Formula  Space group  System  Theory  avg. NN distance r$_{NN}$ [angstrom]  Slab thickness d between the centres of the outermost atoms [angstrom]  Shortest interatomic distance d$_{min}$ [angstrom]
hexagonal PdYMg  P$\bar{6}$2m  (10$\bar{1}$0) surface, 6.4 Å slab  r²SCAN  2.786  4.943  2.684